Task: estimate the r2SCAN on r2SCAN+rVV10 geometries result for the reaction Se-Se + HCl → Se-Cl + H-Se of one molecule with one Se-Se bond in amorphous As2Se3 (lowest found in a search over such bonds) (remark: the same calculation in r2SCAN+rVV10 missed its lab check on reaction energies; a learned potential made the glass; includes a settling of the glass itself).
Answer: reaction energy (from the free gas and the empty glass, negative if favourable) 0.52 eV

Task: estimate the ωB97M-V//r2SCAN+rVV10 result for the etch step *Ga + *SbH2 + HF(g) → *Ga-F + SbH3(g) (HF turning SbH2 into SbH3; once the site has reacted with 2 HF) on adsorbate-free GaSb(110) (1.58 nm² surface cell) (remark: not checked against measurements; other bonds change too; the reference surface relaxed to a lower form).
Answer: reaction energy (from the separated reactants to the separated products, at the best site found) -0.07 eV

Q: What does rev-vdW-DF2 give for the reaction CCHCHCHC* → CHCHCHC* + C* on Ru/Si-terminated CsCl-type RuSi(110) precovered with 14.4 Si per nm² (0.97 nm² cell) (remark: not checked against measurements; the surface itself rearranges)?
A: The reaction energy (each species adsorbed separately) is 0.77 eV.

Task: estimate the r2SCAN+rVV10 result for the etch step SF4(g) → F (on 3 La) + SF3 (on 2 La and 1 O), with the surface's La-O formed (SF4 breaking its S-F bond) on hexagonal La2O3, clean (0001) surface (1.20 nm² surface cell) (remark: not checked against measurements).
Answer: reaction energy (from the separated reactants to the product) -1.87 eV

Task: estimate the RPBE//rev-vdW-DF2 result for CH3OH(ads) → CH2OH(ads) + H(ads) on Ru(10-15) at an O precoverage of 8.9 nm⁻² (surface cell area 1.35 nm²) (remark: not checked against measurements; the search may have missed a lower arrangement of the layer).
Answer: reaction energy (each species adsorbed separately) 0.79 eV

Q: What does HSE06-D3(BJ)//r2SCAN+rVV10 give for the etch step (*Si)2(*SiCl)SiCl + HCl(g) → (*Si)2SiCl2 + *SiHCl (HCl breaking the Si-Si dimer bond; doped with As; As in place of a subsurface Si, two bonds from the site) on dimerized Si(100)-(2×1) with one terminal Si-Cl bond per dimer atom (1.18 nm² surface cell) (remark: not checked against measurements; a state is metallic, and so sensitive to the k-mesh; for very heavy doping, and the dopant's effect is uncertain by about 0.1 eV; its electronic state is in doubt)?
A: The reaction energy (from the separated reactants to the product) is -0.04 eV.

Task: estimate the RPBE//rev-vdW-DF2 result for cyclo[C(CHCH3)CHCHCHCH]* + * → cyclo[C(CCH3)CHCHCHCH]* + H* on CoSi2(110) (Co/Si-terminated) (remark: not checked against measurements; the surface itself rearranges).
Answer: reaction energy (each species adsorbed separately) 0.10 eV

Q: What does rev-vdW-DF2 on r2SCAN+rVV10 geometries give for the reaction Si-H + H2S → Si-SH + H2 of one molecule with one Si-H bond in hydrogenated amorphous silicon, with 10% H (modelled as H12Si108) (at one 1.5 Å bond picked for a low transition state, with the attacked Si bonded to 1 H and 3 Si, and the leaving H to 1 Si) (remark: the same calculation in r2SCAN+rVV10 missed its lab check on reaction energies; a learned potential made the glass; some cells of the glass have a lower form)?
A: The reaction energy (from the free gas and the empty glass, with the by-product removed to the gas, negative if favourable) is -0.40 eV.